Within r²SCAN+rVV10, Tl4OBrCl (P21/m) is found to have a Br 4p orbital occupancy per atom of 5.3, a normalized first moment of the occupied Br 4p projected density of states about the VBM of -2.04 eV, a Cl 3p orbital occupancy per atom of 5.4 and a normalized first moment of the occupied Cl 3p projected density of states about the VBM of -2.44 eV. Ca2AuZn3 (Fmmm) was studied in r²SCAN, where its Au 5d orbital occupancy per atom equals 9.8, its occupied Au 5d band centre relative to E_F equals -4.74 eV, its Zn 3d orbital occupancy per atom equals 10 and its occupied Zn 3d band centre relative to E_F equals -7.42 eV. NiSnSb (Pmn2₁) was studied in r²SCAN, where its Ni 3d orbital occupancy per atom equals 8.9, its occupied Ni 3d band centre relative to E_F equals -2.23 eV, its Sn 5s orbital occupancy per atom equals 1.6, its occupied Sn 5s band centre relative to E_F equals -6.98 eV, its Sn 5p orbital occupancy per atom equals 2.5 and its occupied Sn 5p band centre relative to E_F equals -3.04 eV. Within r²SCAN, VNi₃Rh (Cm) is found to have a V 3d orbital occupancy per atom of 3.9, an occupied V 3d band centre relative to E_F of -2.39 eV, a Ni 3d orbital occupancy per atom of 8.8, an occupied Ni 3d band centre relative to E_F of -2.20 eV, a Rh 4d orbital occupancy per atom of 8.3 and an occupied Rh 4d band centre relative to E_F of -3.36 eV.